DFT results

Formula & Symmetry & System & Method & Remark & Result \\
\hline
WSi2 & I4/mmm & antisite disorder, long-range order parameter 0.50, where 1 is ordered and 0 random & LDA on PBEsol geometries & the lattice partly rebuilt itself on relaxing; a cell changed shape, which a film might not allow & g(E$_F$), electronic density of states per atom at the Fermi level 0.36 states/(eV atom); energy per atom relative to the perfect crystal 0.432 eV/atom \\
Rh & Fm-3m & freestanding 0.66-nm-thick (111)-oriented thin film, 3-atomic-layer slab, ordered N adsorption on the top side at a coverage of 8 × 10¹⁴ atoms/cm² & PBEsol on rescaled r²SCAN geometries & functionals differ widely on its moments & DOS at E$_F$ per conductor atom 1.59 states/(eV atom) \\
Ta2N & P-3m1 & randomly placed W atoms on Ta sites, 3.0 per 100 lattice sites, or 5% of the Ta sites & LDA on PBEsol geometries & - & g(E$_F$), electronic density of states per atom at the Fermi level 0.39 states/(eV atom) \\
RhSi & P2$_1$3 & free-standing [100] NW (diameter 0.46 nm), 6 atoms per unit cell, composition Rh$_3$Si$_3$ & RPBE on rescaled r²SCAN geometries & partly reconstructed from the ideal cut & g(E$_F$), electronic density of states per atom at the Fermi level 0.562 states/(eV atom) \\
Ru$_2$Si & Pnma & freestanding 0.44-nm-thick (100)-oriented thin film, slab of 10 atomic layers cleaved to leave Ru 0.18 Å above the underlying Si plane on each face & RPBE on rescaled r²SCAN geometries & functionals differ widely on its moments & g(E$_F$), electronic density of states per atom at the Fermi level 1.13 states/(eV atom) \\
CuAl2 & I4/mcm & free-standing 1.48 nm diameter [100] nanowire, 72 atoms per repeat, as Al48Cu24 & RPBE on rescaled r²SCAN geometries & partly reconstructed from the ideal cut & g(E$_F$), electronic density of states per atom at the Fermi level 0.278 states/(eV atom) \\
Co & P6$_3$/mmc & random distribution of interstitial carbon, c = 12.0/100 per lattice site, FM starting guess & DFT-PBEsol & - & g(E$_F$), electronic density of states per atom at the Fermi level 0.92 states/(eV atom) \\
Si$_2$V & P6$_2$22 & random substitution of silicon by vanadium, 18% of Si sites, equivalent to 12.2 per 100 total lattice sites & LDA on PBEsol geometries & - & g(E$_F$), electronic density of states per atom at the Fermi level 0.60 states/(eV atom) \\